Calculated properties

| Crystal | Space group | System | measured | Method | Result |
|---|---|---|---|---|---|
| Li2HfO3 | C2/m | - | - | r2SCAN+rVV10 | net spin moment 0.00 μ_B/atom |
| Li3Nd3Mo2O12 | Ia-3d | - | - | r2SCAN meta-GGA | bulk elastic modulus 135 GPa |
| Hf7Sn8RuF48 | I4/mmm | - | - | r2SCAN0 | ρ 4.01 g/cm3; ΔE vs. competing phases 122 meV per atom |
| Zn8Ti6GeOsN16 | P1 | treated as non-magnetic | - | r2SCANh | calculated band-gap energy 1.24 eV |
| MgZr5N6 | C2/m | - | - | DFT (PBEsol) | net spin moment 0.00 μ_B/atom |
| CuAsSe | Pnma | - | - | r2SCAN+rVV10 | bulk elastic modulus 72 GPa |
| MnGe3S8F48 | C2/m | - | - | a learned potential, harmonic, on a structure that the potential relaxed and DFT didn't | frequency of the softest zone-centre optic mode with a machine-learning interatomic potential (negative when imaginary) 31 cm-1; ω_max(Γ) (MLIP, no LO-TO splitting) 952 cm-1; minimum phonon frequency over cell-doubling q-points with a machine-learned interatomic potential (negative values denote imaginary frequencies) 23 cm-1; most negative phonon frequency (MLIP, 0 if no imaginary modes) 0 cm-1; phonon ω_max (MLIP) 957 cm-1; average vibrational frequency calculated with a machine-learned force field 364 cm-1 |
| perovskite CaMoO3 | - | - | formation enthalpy -296 kcal/mol (298 K) | r2SCAN meta-GGA | ΔE_f -2.61 eV/atom |
| Hf7ZrO16 | P1 | - | - | r2SCAN0 | ΔE_f -3.87 eV/atom |
| AgAsO3 | R-3 | - | - | r2SCAN+rVV10 | ΔE_f -1.04 eV/atom |
| W5Mo3(104) surface | P4/mmm | - | - | the study of adsorption in HSE06+D4 (starting from r2SCAN's structures) | ΔE_ads(CO) at the HSE06-D4 level -2.49 eV |
| Ra6VO8 | Fm-3m | - | - | r2SCAN meta-GGA | ρ 7.77 g/cm3; ΔE vs. competing phases 208 meV per atom; crystal binding energy relative to isolated atoms 4.91 eV/atom; N(E_F) 0.28 per eV per atom |
| MgInI3 | Cmcm | - | - | r2SCAN+rVV10 | average volume per atom 35.0 Å3/atom |
| Hf4TaN4(001) surface | I4/m | - | - | r2SCAN meta-GGA | vacuum work function 2.92 eV |
| TiNi2Cu | Pmmn | (100) surface, no spin | - | r2SCAN meta-GGA | vacuum work function 4.65 eV |
| HgPb26(111) surface | Fm-3m | - | - | r2SCAN meta-GGA | vacuum work function 3.90 eV |